Computed values

Calculations on the CuYSb₂(112) surface (space group P4/nmm, tetragonal) with DFT (PBEsol) yield a workfunction of 4.26 eV. With HSE06 hybrid DFT, we obtain for PbSrGeO₄ (space group P2₁2₁2₁, orthorhombic) a calculated minimum vertical gap between the valence and conduction bands of 4.87 eV, a theoretical density of 6.46 g/cm^3 and a formation energy ΔE_cp relative to the most competing phases of -4 meV/atom. With Meep, on r2SCAN, we obtain for MgCu2-type Pt₂Ba a wire-grid polarizer extinction ratio at 365 nm of 25.7 dB and a wire-grid polarizer transmittance at 365 nm of 65 %. With r2SCAN meta-GGA, we obtain for NiY₄S₃ (space group R3̄m, rhombohedral) a theoretical density of 4.93 g/cm^3, a formation energy ΔE_cp relative to the most competing phases of 58 meV/atom, an energy of cohesion of 5.51 eV/atom and a D(E_F) of 0.51 per eV per atom. With r2SCAN meta-GGA, we obtain for the CuAs(202̄1) surface (space group P6₃/mmc, hexagonal) an E_surf of 0.59 J/m². With r2SCAN+rVV10, we obtain for the Dy₂GeO₅(110) surface (space group C2/c, monoclinic) (remark: perhaps lowered by a distortion) an E_surf of 1.31 J/m². With r2SCAN+rVV10, we obtain for Mg2PN3 (space group Cmc21) a maximum acousto-optical figure of merit n⁶p²/(ρv³) for longitudinal sound waves of 0.66 10⁻¹⁵ s³/kg, a max. Brillouin FOM (n⁷p²/ρv) of 10.0 10⁻⁹ m² s/kg, a dn_avg/dP of -1.52 10⁻³ per GPa and a max. stress optical coefficient (SOC) of 3.56 per TPa. Calculations on SiS (space group Cmc2₁, orthorhombic) with r2SCAN+rVV10 yield a V/N of 22.1 A^3/atom. Calculations on rock salt BaS (space group Fm3̄m, cubic) with HSE06 hybrid DFT yield a calculated band-gap energy of 3.13 eV. Experimentally, BaS (Fm-3m) has a band gap of 4.0 eV. With Boltzmann equation in r2SCAN+U, we obtain for V₃NiO₈ (space group P1, triclinic) a coherence fraction κ_C/κ_L at 300 K (r2SCAN+U, BTE) of 12.00 % and a mean phonon Γ/ω (r2SCAN+U, 300 K) of 3.3 %. With r2SCAN+rVV10, we obtain for the Ge₂Se₃(100) surface (space group P2₁/c, monoclinic) an E_surf of 0.13 J/m². With r2SCAN meta-GGA, we obtain for Be2SnSiP4 (space group I-4) a r2SCAN Boltzmann-transport lattice thermal conductivity κ_l along the best-conducting direction at 300 K of 46.24 W m-1 K-1. With DFT-LDA, we obtain for In2Bi (space group P63/mmc) a net magnetization of 0.00 μB per atom. Calculations on V4C3 (space group Cmmm) with r2SCAN meta-GGA yield a theoretical density of 5.76 g/cm^3, a formation energy ΔE_cp relative to the most competing phases of 62 meV/atom, an energy of cohesion of 6.50 eV/atom and a D(E_F) of 0.61 per eV per atom. Calculations on Ca4Ru6O19 (space group I23) with r2SCAN meta-GGA yield a compression modulus of 129 GPa. Calculations on SrSc2Se4 (space group Fd-3m) with HSE06 hybrid DFT yield a calculated minimum vertical gap between the valence and conduction bands of 2.68 eV.